DFT results

According to HSE06, a Si dangling bond (backed by three Si, a centre of the Pb family) near the interface of Si(001)/SiO₂ interface, model 2 (1.2 Å into the Si from interface 2, total charge 0, reaction: Si-H + HF → Si-F + H2) (remark: one path at one site in one model; more than one step, with one saddle converged; not checked against measurements) has an energy of the transition state relative to the neutral passivated site alone and HF in the gas of 1.78 eV.